trigonal Sr2SI2 (P-3m1) by HSE06+BSE => binding energy Eb of the lowest-energy direct exciton 0.496 eV, photon energy of the first optically allowed exciton resonance 3.894 eV, onset energy of strong light absorption (abs. coeff. 10/μm) 3.764 eV, R(589 nm) 14.96 %, 589 nm refractive index 2.261
monoclinic zirconium niobium selenide ZrNbSe4 (P2/m), ε = +3% along [001], all other strain components zero by rev-vdW-DF2 => N(E) within ~0.2 eV of EF 0.461 states/eV per atom, ΔE vs. the undeformed cell 7.155 meV per atom, σ_uniaxial (tensile > 0) 3.385 GPa
tetragonal iron nickel platinum nitride Fe6NiPtN2 (P4/mmm), P4/mmm chemical order, 67% hetero-pairs by PBEsol => magnetization M 1.55 μB/atom
TaW3Co8 (P-4m2) by PBEsol => magnetization M 0.12 μB/atom